Calculated properties

When the aqueous conversion of [Hf(C2H3O2)2(OH)4]²⁻ (distorted pentagonal bipyramidal, singlet, ligand bound by 3 carboxyl O) to [Hf(C2H3O2)2(OH)4]²⁻ (octahedral, singlet, ligand bound by 2 carboxyl O) (ligand, in any protonation state: acetate) is calculated with PBE0-D3(BJ)/SMD//B3LYP-D4 with no outer waters (remark: not checked against measurements), the ΔG° at 25 °C is -12.3 kJ/mol.
We ran ωB97M-V/SMD//B3LYP-D4 with no outer waters on the aqueous conversion of [Zr(C4H4O6)(OH)(H2O)4]⁺ (distorted pentagonal bipyramidal, singlet, ligand bound by 1 alcohol O and 1 carboxyl O, protonated at alcohol O and carboxyl O) to [Zr(C4H4O6)(OH)(H2O)5]⁺ (dodecahedral, singlet, ligand bound by 1 alcohol O and 1 carboxyl O, protonated at alcohol O and carboxyl O) (balanced by liquid water; ligand, in any protonation state: L-tartrate) (remark: not checked against measurements) and found that its ΔG° at 25 °C is 16.6 kJ/mol.
We ran LC-ωPBE-D3(BJ)/SMD//B3LYP-D4 with no outer waters on the aqueous conversion of [Ru(C2H3O2)2(H2O)4] (octahedral, singlet, ligand bound by 2 carboxyl O) to [Ru(C2H3O2)2(H2O)3] (octahedral, singlet, ligand bound by 3 carboxyl O) (balanced by liquid water; ligand, in any protonation state: acetate) (remark: not checked against measurements) and found that its ΔG° at 25 °C is 13.2 kJ/mol.
When the aqueous conversion of [Pb(SO4)2(H2O)3]²⁻ (roughly square pyramidal, singlet, ligand bound by 2 sulfuryl O) to [Pb(SO4)2(H2O)2]²⁻ (seesaw, singlet, ligand bound by 2 sulfuryl O) (balanced by liquid water; ligand, in any protonation state: sulfate) is calculated with LC-ωPBE-D3(BJ)/SMD//B3LYP-D4 with no outer waters (remark: not checked against measurements), the ΔG° at 25 °C is -17.6 kJ/mol.